Calculated properties

Crystal	Symmetry	Case	Method	Remark	Result
MgPt2ScY	I-4m2, no. 119	-	AM05	-	DOS within ~0.2 eV of EF 0.712 states/eV per atom
GaPt3Ti2	P4/mmm, no. 123	-	PBEsol	doubtful	DOS within ~0.2 eV of EF 0.972 states/eV per atom
Y2IrRh	Fm-3m	-	rMS-RPBEl	-	DOS within ~0.2 eV of EF 0.415 states/eV per atom; ⟨vF⟩ 4.726 10⁵ m/s
Pt8NiPd	P4/m	+0.8% biaxial strain in the (001) plane	HSE06	-	DOS within ~0.2 eV of EF 0.500 states/eV per atom; electron spin polarization in an energy window around EF -38.49 %; largest atomic spin magnetic moment 1.490 μ_B
W3Mo2Ru	P4/mmm	-	TPSS	-	DOS within ~0.2 eV of EF 0.921 states/eV per atom
AlGaNiPd	F-43m, no. 216	-	r2SCAN+rVV10	-	DOS within ~0.2 eV of EF 0.360 states/eV per atom; ⟨vF⟩ 8.740 10⁵ m/s
HgO6RuSr2	C2/m, no. 12	-	PBEsol	-	DOS within ~0.2 eV of EF 0.455 states/eV per atom; electron spin polarization in an energy window around EF 93.39 %; largest atomic spin magnetic moment 1.049 μ_B
Al3CaZn	I4mm, no. 107	fixed CaMg3Zn cell	BEEF-vdW	-	DOS within ~0.2 eV of EF 0.327 states/eV per atom
Ru2VZr	P4/mmm, no. 123	-	WC	-	DOS within ~0.2 eV of EF 1.218 states/eV per atom; ⟨vF⟩ 2.296 10⁵ m/s
CaInPdRu	F-43m, no. 216	-	HISS+SOC	-	DOS within ~0.2 eV of EF 0.411 states/eV per atom; ⟨vF⟩ 6.781 10⁵ m/s
BaGeInZn2	Imm2, no. 44	-	WC	-	DOS within ~0.2 eV of EF 0.274 states/eV per atom
CuIn2Pd3	P4/mmm, no. 123	-	PBEsol	-	DOS within ~0.2 eV of EF 0.387 states/eV per atom; second-order elastic constant C11 140.8 GPa; second-order elastic constant C12 152.9 GPa; second-order elastic constant C13 155.5 GPa; second-order elastic constant C33 162.8 GPa; second-order elastic constant C44 61.39 GPa
Ta3W2Cu	P4/mmm	-	HSE06	-	DOS within ~0.2 eV of EF 0.786 states/eV per atom; polycrystalline shear modulus in the Voigt-Reuss-Hill approximation 53.16 GPa; Young's modulus (Voigt–Reuss–Hill average) 147.6 GPa; second-order elastic constant C11 313.3 GPa; second-order elastic constant C12 197.1 GPa; second-order elastic constant C13 163.9 GPa
BiNaTe2Zr2	R-3m, no. 166	-	LDA	-	DOS within ~0.2 eV of EF 0.423 states/eV per atom
Ir3Mn	Pm-3m, no. 221	-	r²SCAN	-	DOS within ~0.2 eV of EF 1.069 states/eV per atom; ⟨vF⟩ 3.422 10⁵ m/s; electron spin polarization in an energy window around EF 63.40 %; largest atomic spin magnetic moment 3.304 μ_B
Mo5W3	C2, no. 5	-	AM05	-	DOS within ~0.2 eV of EF 0.560 states/eV per atom
CuAl2-type NiTa2	I4/mcm, no. 140	+3% biaxial strain parallel to (001)	AM05	-	DOS within ~0.2 eV of EF 0.967 states/eV per atom; strain energy Es 34.36 meV per atom; average in-plane normal stress (+ tensile, − compressive) 11.70 GPa
HfMoTaW	Cmm2, no. 35	fixed TiTaWMo cell	HSE06	-	DOS within ~0.2 eV of EF 0.699 states/eV per atom; ⟨vF⟩ 5.634 10⁵ m/s
AgBaSi6	P4/mmm, no. 123	-	PBEsol	doubtful	DOS within ~0.2 eV of EF 0.359 states/eV per atom
Mn2Se4Sn	Cmmm, no. 65	-	r2SCAN+rVV10	-	DOS within ~0.2 eV of EF 0.059 states/eV per atom; largest atomic spin magnetic moment 4.436 μ_B
CMo3	Immm, no. 71	-	r²SCAN	-	DOS within ~0.2 eV of EF 0.680 states/eV per atom; ⟨vF⟩ 4.558 10⁵ m/s; isotropically averaged Drude plasma energy 5.900 eV; ρ × λ (directional average) 7.715 10⁻¹⁶ Ω m²
Ru2V	Immm, no. 71	+0.8% biaxial strain parallel to (100)	rev-vdW-DF2	-	DOS within ~0.2 eV of EF 1.385 states/eV per atom; ⟨vF⟩ 3.274 10⁵ m/s
C2N2Nb3W	Pmm2, no. 25	-	r²SCAN	-	DOS within ~0.2 eV of EF 0.424 states/eV per atom
BiF2Pb2SbZn2	P4mm, no. 99	-	BLYP	-	DOS within ~0.2 eV of EF 0.182 states/eV per atom
CNi3Pd	Pm-3m, no. 221	-	N12	-	DOS within ~0.2 eV of EF 1.169 states/eV per atom
Y2Pt3PdZn2	P3m1	-	TPSS	-	DOS within ~0.2 eV of EF 0.394 states/eV per atom
NbSi2TaY2	P-4m2, no. 115	-	OFR2	-	DOS within ~0.2 eV of EF 0.994 states/eV per atom
AgAu6Li	Cmmm, no. 65	+1.5% axial strain along [010] at fixed cross-section	HSE06	-	DOS within ~0.2 eV of EF 0.236 states/eV per atom; strain energy Es 1.694 meV per atom; σ (uniaxial, tension positive) 2.013 GPa
Ba2LaO6Pd	Fm-3m, no. 225	-	r2SCAN+rVV10	-	DOS within ~0.2 eV of EF 0.854 states/eV per atom
In3Zr	I4/mmm, no. 139	-1.2% biaxial strain parallel to (001)	LDA	-	DOS within ~0.2 eV of EF 0.316 states/eV per atom; ⟨vF⟩ 6.857 10⁵ m/s; strain energy Es 4.776 meV per atom; average in-plane normal stress (+ tensile, − compressive) -2.823 GPa
Pt2Ta	Immm, no. 71	-	HSE12s	-	DOS within ~0.2 eV of EF 0.434 states/eV per atom; ⟨vF⟩ 7.228 10⁵ m/s
MoRu2Si	P4/mmm	-	rSCAN	-	DOS within ~0.2 eV of EF 0.543 states/eV per atom; ⟨vF⟩ 5.534 10⁵ m/s